DFT results

an isolated pair of neutral B and Ne atoms, lowest electronic state found, spin-unrestricted
functional: scalar-relativistic CCSD(T)
remark: unlike r2SCAN's
N↑ − N↓ at 0.15 Å separation: 1

free pair of neutral ruthenium and cadmium atoms, lowest-energy spin-unrestricted solution found
functional: scalar-relativistic LDA
remark: unlike r2SCAN's
N↑ − N↓ at 0.8 Å separation: 0.00
N↑ − N↓ at 1.6 Å separation: 0.00
N↑ − N↓ at 2.2 Å separation: 2
N↑ − N↓ at 2.4 Å separation: 2

free pair of neutral chlorine and lanthanum atoms, lowest-energy spin-unrestricted solution found
functional: scalar-relativistic r2SCAN
N↑ − N↓ at 0.25 Å separation: 2
N↑ − N↓ at 0.35 Å separation: 2
N↑ − N↓ at 0.4 Å separation: 2
N↑ − N↓ at 0.45 Å separation: 0.00
N↑ − N↓ at 0.5 Å separation: 0.00
N↑ − N↓ at 0.6 Å separation: 0.00

free pair of neutral arsenic and tantalum atoms, lowest-energy spin-unrestricted solution found
functional: scalar-relativistic CCSD(T)
remark: unlike r2SCAN's
N↑ − N↓ at 1.3 Å separation: 2
N↑ − N↓ at 1.5 Å separation: 2
N↑ − N↓ at 2.2 Å separation: 0.00

free pair of neutral argon and palladium atoms, lowest-energy spin-unrestricted solution found
functional: scalar-relativistic r2SCAN
N↑ − N↓ at 0.25 Å separation: 2
N↑ − N↓ at 0.3 Å separation: 2
N↑ − N↓ at 0.35 Å separation: 2
N↑ − N↓ at 0.4 Å separation: 0.00
N↑ − N↓ at 0.45 Å separation: 0.00
N↑ − N↓ at 0.5 Å separation: 0.00

free pair of neutral palladium and bismuth atoms, lowest-energy spin-unrestricted solution found
functional: scalar-relativistic CCSD(T)
remark: unlike r2SCAN's
N↑ − N↓ at 2.2 Å separation: 3

free pair of neutral nitrogen and bismuth atoms, lowest-energy spin-unrestricted solution found
functional: scalar-relativistic MP2
remark: unlike r2SCAN's
N↑ − N↓ at 0.4 Å separation: 0.00
N↑ − N↓ at 0.45 Å separation: 0.00
N↑ − N↓ at 0.5 Å separation: 0.00

an isolated pair of neutral Xe atoms, lowest electronic state found, spin-unrestricted
functional: scalar-relativistic PBE0
remark: unlike r2SCAN's
N↑ − N↓ at 0.6 Å separation: 4

free pair of neutral sodium and mercury atoms, lowest-energy spin-unrestricted solution found
functional: scalar-relativistic r2SCAN
N↑ − N↓ at 0.6 Å separation: 1
N↑ − N↓ at 0.7 Å separation: 1
N↑ − N↓ at 0.8 Å separation: 3
N↑ − N↓ at 0.9 Å separation: 3
N↑ − N↓ at 1 Å separation: 3
N↑ − N↓ at 1.1 Å separation: 3

free pair of neutral silver and tellurium atoms, lowest-energy spin-unrestricted solution found
functional: scalar-relativistic PBE0
remark: unlike r2SCAN's
N↑ − N↓ at 0.45 Å separation: 3

free pair of neutral lanthanum and tantalum atoms, lowest-energy spin-unrestricted solution found
functional: scalar-relativistic r2SCAN
remark: spin-contaminated, so the true ground state's may differ
N↑ − N↓ at 1.5 Å separation: 0.00
N↑ − N↓ at 1.6 Å separation: 0.00
N↑ − N↓ at 1.8 Å separation: 0.00

an isolated pair of neutral Lu and Bi atoms, lowest electronic state found, spin-unrestricted
functional: scalar-relativistic PBE0
remark: unlike r2SCAN's
N↑ − N↓ at 1.4 Å separation: 0.00

free pair of neutral manganese and palladium atoms, lowest-energy spin-unrestricted solution found
functional: scalar-relativistic r2SCAN
N↑ − N↓ at 1.3 Å separation: 1
N↑ − N↓ at 1.4 Å separation: 5
N↑ − N↓ at 1.5 Å separation: 5
N↑ − N↓ at 1.6 Å separation: 5
N↑ − N↓ at 1.8 Å separation: 5
N↑ − N↓ at 2 Å separation: 5

an isolated pair of neutral H and Zr atoms, lowest electronic state found, spin-unrestricted
functional: scalar-relativistic PBE0
remark: unlike r2SCAN's
N↑ − N↓ at 0.4 Å separation: 3
N↑ − N↓ at 1.2 Å separation: 1
N↑ − N↓ at 1.3 Å separation: 1

free pair of neutral argon and xenon atoms, lowest-energy spin-unrestricted solution found
functional: scalar-relativistic r2SCAN
N↑ − N↓ at 1.3 Å separation: 2
N↑ − N↓ at 1.4 Å separation: 0.00
N↑ − N↓ at 1.5 Å separation: 0.00
N↑ − N↓ at 1.6 Å separation: 0.00
N↑ − N↓ at 1.8 Å separation: 0.00
N↑ − N↓ at 2 Å separation: 0.00

free pair of neutral copper and hafnium atoms, lowest-energy spin-unrestricted solution found
functional: scalar-relativistic Hartree-Fock
remark: unlike r2SCAN's
N↑ − N↓ at 2 Å separation: 3
N↑ − N↓ at 2.2 Å separation: 3

an isolated pair of neutral Cu and Os atoms, lowest electronic state found, spin-unrestricted
functional: scalar-relativistic r2SCAN
remark: spin-contaminated, so the true ground state's may differ
N↑ − N↓ at 0.6 Å separation: 1
N↑ − N↓ at 1.4 Å separation: 1

free pair of neutral magnesium and phosphorus atoms, lowest-energy spin-unrestricted solution found
functional: scalar-relativistic LDA
remark: unlike r2SCAN's
N↑ − N↓ at 0.4 Å separation: 3

free pair of neutral niobium and gold atoms, lowest-energy spin-unrestricted solution found
functional: scalar-relativistic Hartree-Fock
remark: unlike r2SCAN's
N↑ − N↓ at 0.4 Å separation: 6
N↑ − N↓ at 0.45 Å separation: 4
N↑ − N↓ at 0.6 Å separation: 6

an isolated pair of neutral Y and W atoms, lowest electronic state found, spin-unrestricted
functional: scalar-relativistic Hartree-Fock
remark: unlike r2SCAN's
N↑ − N↓ at 0.35 Å separation: 5
N↑ − N↓ at 1.6 Å separation: 3
N↑ − N↓ at 1.8 Å separation: 3
N↑ − N↓ at 2.2 Å separation: 5

free pair of neutral calcium and chromium atoms, lowest-energy spin-unrestricted solution found
functional: scalar-relativistic Hartree-Fock
remark: unlike r2SCAN's
N↑ − N↓ at 1.1 Å separation: 2
N↑ − N↓ at 1.2 Å separation: 4
N↑ − N↓ at 1.3 Å separation: 4
N↑ − N↓ at 1.4 Å separation: 4
N↑ − N↓ at 1.5 Å separation: 6
N↑ − N↓ at 1.6 Å separation: 6

an isolated pair of neutral Cl and Se atoms, lowest electronic state found, spin-unrestricted
functional: scalar-relativistic LDA
remark: unlike r2SCAN's
N↑ − N↓ at 0.35 Å separation: 1
N↑ − N↓ at 0.8 Å separation: 1

an isolated pair of neutral Mn and Ga atoms, lowest electronic state found, spin-unrestricted
functional: scalar-relativistic MP2
remark: unlike r2SCAN's
N↑ − N↓ at 1.1 Å separation: 0.00
N↑ − N↓ at 1.3 Å separation: 0.00

an isolated pair of neutral V and Sb atoms, lowest electronic state found, spin-unrestricted
functional: scalar-relativistic r2SCAN
N↑ − N↓ at 0.8 Å separation: 0.00
N↑ − N↓ at 0.9 Å separation: 0.00
N↑ − N↓ at 1 Å separation: 0.00
N↑ − N↓ at 1.1 Å separation: 0.00
N↑ − N↓ at 1.2 Å separation: 4
N↑ − N↓ at 1.3 Å separation: 4

free pair of neutral chromium and molybdenum atoms, lowest-energy spin-unrestricted solution found
functional: scalar-relativistic r2SCAN
remark: spin-contaminated, so the true ground state's may differ
N↑ − N↓ at 1.8 Å separation: 0.00
N↑ − N↓ at 2 Å separation: 0.00

free pair of neutral oxygen and mercury atoms, lowest-energy spin-unrestricted solution found
functional: scalar-relativistic r2SCAN
N↑ − N↓ at 0.2 Å separation: 0.00
N↑ − N↓ at 0.25 Å separation: 0.00
N↑ − N↓ at 0.3 Å separation: 0.00
N↑ − N↓ at 0.35 Å separation: 0.00
N↑ − N↓ at 0.4 Å separation: 0.00
N↑ − N↓ at 0.45 Å separation: 0.00

free pair of neutral sulfur and iron atoms, lowest-energy spin-unrestricted solution found
functional: scalar-relativistic r2SCAN
N↑ − N↓ at 1.1 Å separation: 4
N↑ − N↓ at 1.2 Å separation: 4
N↑ − N↓ at 1.3 Å separation: 4
N↑ − N↓ at 1.4 Å separation: 4
N↑ − N↓ at 1.5 Å separation: 4
N↑ − N↓ at 1.6 Å separation: 4

free pair of neutral palladium and lanthanum atoms, lowest-energy spin-unrestricted solution found
functional: scalar-relativistic r2SCAN
N↑ − N↓ at 0.35 Å separation: 1
N↑ − N↓ at 0.4 Å separation: 1
N↑ − N↓ at 0.45 Å separation: 3
N↑ − N↓ at 0.5 Å separation: 3
N↑ − N↓ at 0.6 Å separation: 5
N↑ − N↓ at 0.7 Å separation: 3

free pair of neutral zirconium and lanthanum atoms, lowest-energy spin-unrestricted solution found
functional: scalar-relativistic Hartree-Fock
remark: unlike r2SCAN's
N↑ − N↓ at 0.7 Å separation: 5
N↑ − N↓ at 0.8 Å separation: 3
N↑ − N↓ at 2.2 Å separation: 7
N↑ − N↓ at 2.4 Å separation: 7

free pair of neutral scandium and lanthanum atoms, lowest-energy spin-unrestricted solution found
functional: scalar-relativistic LDA
remark: unlike r2SCAN's
N↑ − N↓ at 0.6 Å separation: 0.00
N↑ − N↓ at 1.8 Å separation: 0.00
N↑ − N↓ at 2.4 Å separation: 0.00

an isolated pair of neutral Ne and Bi atoms, lowest electronic state found, spin-unrestricted
functional: scalar-relativistic r2SCAN
N↑ − N↓ at 2 Å separation: 3
N↑ − N↓ at 2.2 Å separation: 3
N↑ − N↓ at 2.4 Å separation: 3
N↑ − N↓ at 2.6 Å separation: 3
N↑ − N↓ at 2.8 Å separation: 3
N↑ − N↓ at 3 Å separation: 3

free pair of neutral iodine and bismuth atoms, lowest-energy spin-unrestricted solution found
functional: scalar-relativistic r2SCAN
remark: spin-contaminated, so the true ground state's may differ
N↑ − N↓ at 0.6 Å separation: 0.00